Within HSE03, tetragonal Ti2SnPb3O9 (P4mm) (-1.5% isotropic strain within the (001) plane) is found to have a computed smallest direct gap of 3.551 eV. Within PBE+U, trigonal VCdNaF6 (P-31c) is found to have a largest spin moment on one atom of 1.890 μB.